Calculated properties

[r2SCAN on r2SCAN+rVV10 geometries] vitreous Y2Si2O7, reaction Si-O + HF → Si-F + H-O of one molecule with one Si-O bond, average of 2 typical bonds (remark: the same calculation in r2SCAN+rVV10 missed its lab check on reaction energies; a learned potential made the glass; the search is unsure in glasses with a metal; many such bonds gave no path): overall reaction energy from the free gas molecule and guest-free glass to the product (negative if downhill) = 0.53 eV
[rev-vdW-DF2] AlBrCl2* → AlCl2* + Br* on the Al-terminated D0₂₃ ZrAl3(110) surface (remark: this method puts whole depositions too far uphill): reaction energy E_rxn, non-interacting separate adsorbates = -0.07 eV
[r2SCAN+rVV10//rev-vdW-DF2] elementary step *Zn(C2H5) + *H → *Zn + *C2H6 over Pt(111) (remark: this method puts whole depositions too far uphill): reaction energy E_rxn, non-interacting separate adsorbates = -0.04 eV
[r2SCAN+rVV10] OH-terminated α-cristobalite SiO2(101) with 4.9 OH nm⁻² as single silanols, reaction O-Zr(NEtMe)3* + NH2 → O-Zr(NEtMe)2(NMeCHMe)* + NH3 (hydrogen abstraction by a radical; following O-H* + Zr(NEtMe)4 → O-Zr(NEtMe)3* + HNEtMe; the grafted Zr is bonded to one O and one OH of the surface), lateral cell size 1.63 nm² (remark: not checked against measurements): E(separated products) − E(separated reactants) = -0.78 eV, E(separated products) − E(separated reactants) at the best site found = -0.95 eV, reaction energy ΔE from non-interacting reactants to adsorbed products, desorption not included = -1.00 eV, E_des of the gas-phase product = 0.22 eV